Crystal; Symmetry; Functional; Remark; Mean altermagnetic splitting in HSE06 [eV]
In2IrO6; No. 136; a test of r2SCAN's magnetic order (no splitting calculated); not an altermagnet; 0.000
BiRuO3(OH)2; No. 9; HSE06; -; 0.134
Rb2PdCr2Te2Se2; Fmm2; HSE06; -; 0.109
Sc2MoN3; C222; HSE06; -; 0.045
NiMnO2; No. 58; HSE06; -; 0.071
Sr2V2O5; No. 62; HSE06; -; 0.001
YCuO3; No. 62; a test of r2SCAN+U's magnetic order (no splitting calculated); not an altermagnet; 0.000
Ca2FeNbO6; No. 14; a test of r2SCAN's magnetic order (no splitting calculated); not an altermagnet; 0.000